Computed values

A nickel atom occupying a zinc lattice site (site 1 of 3) in orthorhombic CdZn5O6 (space group #25) (substituted fraction x = 1/10) was studied in vdW-DF-cx (remark: doubtful: it includes the strain energy of another functional's geometry), where its substitution energy E_sub equals 2.47 eV.
Within DFT (PBE), Nb substituting for Ti (site 2 of 2) in Ti2HfCN2 (space group Imm2) (1 in 10) (remark: doubtful: it includes the strain energy of another functional's geometry) is found to have a substitution energy E_sub of 1.07 eV.
An arsenic atom occupying a carbon lattice site (site 3 of 6) in trigonal TaSiC2 (space group #156) (substituted fraction x = 1/18) was studied in PET-OMAD-S (machine-learned potential), where its substitution energy E_sub equals 1.49 eV.
Within DFT (PBE), a boron atom occupying a tin lattice site (next to 1 C) in monoclinic Sn2CGe (space group #8) (substituted fraction x = 1/18) is found to have a substitution energy E_sub of 0.16 eV.
An antimony atom occupying a germanium lattice site in tetragonal SiGe2N4 (space group #122) (substituted fraction x = 1/8) was studied in SevenNet-l3i5+D3(BJ) (machine-learned potential), where its substitution energy E_sub equals 2.52 eV.
Within rVV10, an indium atom occupying a germanium lattice site (next to 3 S) in monoclinic SnGeSSe (space group #6) (substituted fraction x = 1/8) is found to have a substitution energy E_sub of 0.07 eV.
An antimony atom occupying a tin lattice site in shandite Co3InSnS2 (substituted fraction x = 1/4) was studied in DFT-LDA (remark: doubtful: it includes the strain energy of another functional's geometry), where its substitution energy E_sub equals 0.37 eV.
An antimony atom occupying a sulfur lattice site in tetragonal RbLiS (space group #129) (substituted fraction x = 1/8) was studied in DFT-LDA (remark: doubtful: it includes the strain energy of another functional's geometry), where its substitution energy E_sub equals 3.69 eV.
Within r2SCAN meta-GGA, Mg substituting for In (site 1 of 4) in In4AlAsSb4 (space group Cm) (1 in 12) is found to have a substitution energy E_sub of 0.16 eV.
Within DFT (PBE), an antimony atom occupying a sulfur lattice site (next to 2 Pt and 1 Ta) in monoclinic TaPt3S2Se6 (space group #6) (substituted fraction x = 1/6) (remark: doubtful: it includes the strain energy of another functional's geometry) is found to have a substitution energy E_sub of 1.01 eV.
An aluminum atom occupying a silicon lattice site (4-fold site) in cubic Si3N4 (substituted fraction x = 1/12) was studied in PET-OMat-S (machine-learned potential), where its substitution energy E_sub equals 0.89 eV.
Within PBE+D3(BJ), a phosphorus atom occupying a sulfur lattice site (next to 3 Mo) in hexagonal TaMoS4 (space group #187) (substituted fraction x = 1/36) is found to have a substitution energy E_sub of 1.74 eV.
Within DFT (PBE), a barium atom occupying a potassium lattice site in tetragonal KCuH3 (space group #140) (substituted fraction x = 1/8) (remark: doubtful: it includes the strain energy of another functional's geometry) is found to have a substitution energy E_sub of -1.51 eV.
A sulfur atom occupying a nitrogen lattice site (site 2 of 2) in triclinic B3C6PN2 (space group #1) (substituted fraction x = 1/8) was studied in DFT (PBE) (remark: doubtful: it includes the strain energy of another functional's geometry), where its substitution energy E_sub equals 4.29 eV.
Within WC, Ni substituting for Co in H4CoO2Cl2 (space group C2/m) (1 in 4) (remark: doubtful: it includes the strain energy of another functional's geometry) is found to have a substitution energy E_sub of -0.07 eV.
A sulfur atom occupying a chlorine lattice site in cubic antiperovskite Na3OCl (substituted fraction x = 1/8) was studied in MACE-MPA-0 (machine-learned potential), where its substitution energy E_sub equals 1.10 eV.